| crystal | space group | case | functional | remark | energy of the overall reaction per atom removed [eV] |
|---|---|---|---|---|---|
| bulk AlF3 | R-3c | etch reaction AlF3(s) + NH3(g) → AlF3(NH3)(g) | RPBE//r²SCAN+rVV10 | only r2SCAN+rVV10 has a lab check's verdict | 0.32 |
| LaF3(0001) | - | reaction La* + 3 F* + 2 HNMe2(g) → La vacancy + LaF(NMe2)2(g) + 2 HF(g) at a top La atom (originally bonded to 9 F), 1.33 nm² cell | ωB97M-V//r²SCAN+rVV10 | r2SCAN+rVV10 missed its lab check on which materials etch | 9.59 |
| LiF bulk phase | Fm-3m | etch reaction LiF(s) + H(Me2amd)(g) → Li(Me2amd)(g) + HF(g) (Me2amd = N,N'-dimethylacetamidinate) | HSE06-D3(BJ)//r²SCAN+rVV10 | only r2SCAN+rVV10 has a lab check's verdict | 3.50 |
| amorphous Al$_{2}$O$_{3}$ with 7.2 F/nm² | - | reaction Al* + 3 F* + 2 HCOOH(g) → Al vacancy + AlF(HCOO)2(g) + 2 HF(g) at a top Al atom (originally bonded to 2 O and 2 F), 1.11 nm² cell | RPBE//r²SCAN+rVV10 | r2SCAN+rVV10 missed its lab check on which materials etch; one patch of a glass that a learned potential made; the surface is metastable, as it has a lower form | 1.86 |
| MgCl$_{2}$ bulk phase | R-3m | etch reaction MgCl2(s) + Hacnac(g) → MgCl(acnac)(g) + HCl(g) (acnac = 4-iminopent-2-en-2-olate) | RPBE//r²SCAN+rVV10 | only r2SCAN+rVV10 has a lab check's verdict | 1.22 |
| Mo(110) with a single adatom | - | reaction Mo* + 3 CO(g) → Mo(CO)3(g) at the added Mo atom (originally bonded to 4 Mo), 1.75 nm² cell | rev-vdW-DF2//r²SCAN+rVV10 | not checked against measurements | -0.63 |
| fluorinated bixbyite In2O3(111), with 3.4 F per nm² | - | reaction In* + 3 F* + 2 HNMe2(g) → In vacancy + InF(NMe2)2(g) + 2 HF(g) at a top In atom (originally bonded to 3 O and 3 F), 1.78 nm² cell | ωB97M-V//r²SCAN+rVV10 | r2SCAN+rVV10 missed its lab check on which materials etch | 7.63 |
| ZnO bulk phase | P63mc | etch reaction ZnO(s) + 2 HCl(g) + TMEDA(g) → ZnCl2(TMEDA)(g) + H2O(g) (TMEDA = tetramethylethylenediamine) | HSE06-D3(BJ)//r²SCAN+rVV10 | only r2SCAN+rVV10 has a lab check's verdict | -1.86 |
| YF$_{3}$(010) | - | reaction Y* + 3 F* + 2 H2(g) → Y vacancy + YH2F(g) + 2 HF(g) at a top Y atom (originally bonded to 8 F), 1.66 nm² cell | HSE06-D3(BJ)//r²SCAN+rVV10 | r2SCAN+rVV10 missed its lab check on which materials etch | 10.53 |
| fluorinated anatase TiO$_{2}$(101) at 10.3 F/nm² | - | reaction Ti* + 4 F* + 2 HCl(g) → Ti vacancy + TiF2Cl2(g) + 2 HF(g) at a top Ti atom (originally bonded to 4 O and 2 F), 1.16 nm² cell | HSE06-D3(BJ)//r²SCAN+rVV10 | r2SCAN+rVV10 missed its lab check on which materials etch | 3.98 |
| bulk HfF4 | C2/c | etch reaction HfF4(s) + 2 Hacnac(g) → HfF2(acnac)2(g) + 2 HF(g) (acnac = 4-iminopent-2-en-2-olate) | rev-vdW-DF2//r²SCAN+rVV10 | only r2SCAN+rVV10 has a lab check's verdict | 1.93 |
| InF$_{3}$(01$\bar{1}$2) | - | reaction In* + 3 F* + 2 Ga(NMe2)3(g) → In vacancy + InF(NMe2)2(g) + 2 GaF(NMe2)2(g) at a top In atom (originally bonded to 6 F), 1.17 nm² cell | rev-vdW-DF2//r²SCAN+rVV10 | r2SCAN+rVV10 missed its lab check on which materials etch | 3.74 |